Computed values

TlY2F7 (C2/m) by GGA-PBE → computed smallest direct band-gap energy Eg,dir 3.52 eV
BiGa3InSb3 (R3m) by r²SCAN+rVV10 → ρ 6.07 g/cm^3, decomposition energy (negative if stable) 28 meV/atom, cohesion energy 2.97 eV/atom, electronic DOS g(EF) 0.00 per eV per atom
Ru2EuGe2 (I4/mmm) by r2SCAN meta-GGA → highest magnetic moment on any atom 6.75 Bohr magnetons, μ0M 0.87 T, abs(P(EF)) 50 %, energy advantage of parallel spin alignment over the best alternative arrangement 18 meV per magnetic atom
Be3Ba2O5 (P321) by r2SCAN meta-GGA → K0 102 GPa
SnHgBaTe4 (I-4) by r²SCAN+rVV10 → ρ 6.05 g/cm^3, cohesion energy 3.07 eV/atom
magnesium hexafluorosilicate (R-3) by HSE06 hybrid DFT → computed smallest direct band-gap energy Eg,dir 10.41 eV
VCrH (P4/nmm) by GGA-PBE → net spin moment 0.0 μ_B/atom
Fe5CeP3 (Cmcm) by GGA-PBE → highest magnetic moment on any atom 2.10 Bohr magnetons, μ0M 0.00 T, abs(P(EF)) 0.0 %, energy advantage of parallel spin alignment over the best alternative arrangement -11 meV per magnetic atom
CoFeSc6 (Amm2) by GGA-PBEsol → volume 19 Å3/atom
Al2Sr3P4 (C2/c) by r²SCAN+rVV10 → net spin moment 0.0 μ_B/atom
Nb9B2C8 (R-3m) by r2SCAN meta-GGA → ΔEf -0.7 eV/atom
Cr2LiF6 (P4_2nm) by r2SCAN meta-GGA → ρ 3.71 g/cm^3, decomposition energy (negative if stable) 22 meV/atom, cohesion energy 4.53 eV/atom
BiCs5O5 (Cm) by HSE06 hybrid DFT → computed band gap 2.5 eV
Al3Pd2Ru2Sc (R3m) by r2SCAN meta-GGA → volume 14 Å3/atom
MnK2O2 (I4/mmm) by r²SCAN+U → ΔEf -1.5 eV/atom
CuMnBaP2 (P4/nmm) by r2SCAN meta-GGA → volume 20 Å3/atom
BiAgTeI2 (P3m1) by r²SCAN+D4 → volume 37 Å3/atom
ZnGaSbTe (P3m1) by HSE06 hybrid DFT → computed band gap 0.8 eV
CrCsICl2 (Cmcm) by r²SCAN+rVV10 → computed smallest direct band-gap energy Eg,dir 0.96 eV
AuNa5Sb2 (R-3m) by r2SCAN meta-GGA → ρ 4.22 g/cm^3, decomposition energy (negative if stable) 8 meV/atom, cohesion energy 2.29 eV/atom
magnesium boron nitride (P-6m2) by r²SCANh → computed smallest direct band-gap energy Eg,dir 2.55 eV, ρ 2.42 g/cm^3, decomposition energy (negative if stable) 22 meV/atom [measured: Mg3BN3 (hexagonal, Mg3BN3(I), low-pressure phase, P63/mmc): density 2.39 g/cm³]
CeFe2B6 (Immm) by r2SCAN meta-GGA → highest magnetic moment on any atom 1.68 Bohr magnetons, μ0M 0.47 T, abs(P(EF)) 1 %, energy advantage of parallel spin alignment over the best alternative arrangement 27 meV per magnetic atom
Mn2NbScSi2 (P-62m) by r2SCAN meta-GGA → volume 15 Å3/atom
GaNpGe (Cc) by r2SCAN meta-GGA → volume 22 Å3/atom
bismuth sulfide (R-3m) by r²SCAN+rVV10 → net spin moment 0.0 μ_B/atom
MnCoCa3O6 (C2/c) by r²SCAN+U → highest magnetic moment on any atom 2.57 Bohr magnetons, μ0M 0.00 T, energy advantage of parallel spin alignment over the best alternative arrangement -8 meV per magnetic atom
CeRbTe2 (R-3m) by r²SCAN+rVV10 → ρ 5.02 g/cm^3, decomposition energy (negative if stable) -133 meV/atom, cohesion energy 4.21 eV/atom
Na2FeO4 (Cmcm) by r²SCAN+U → relative mass loss Δm/m0 for the first O2 release step 9.6 %
Sn2CuCoHf2 (P3m1) by r2SCAN meta-GGA → ΔEf -0.4 eV/atom
Ti3O4 (I-43d) by GGA-PBE → ρ 5.32 g/cm^3, decomposition energy (negative if stable) 375 meV/atom, cohesion energy 6.47 eV/atom, electronic DOS g(EF) 0.53 per eV per atom
barium selenide (Cmcm) by r²SCAN+rVV10 → ρ 5.38 g/cm^3, decomposition energy (negative if stable) 115 meV/atom, cohesion energy 4.74 eV/atom [measured: BaSe (Fm-3m): cohesive energy 186 kcal/mol, or 4.03 eV per atom (six-coordinate structure); BaSe (cubic, Fm-3m): density 5.02 g/cm³ (298 K)]
SnCsSb (P6_3mc) by optB86b-vdW → ρ 5.05 g/cm^3, decomposition energy (negative if stable) -31 meV/atom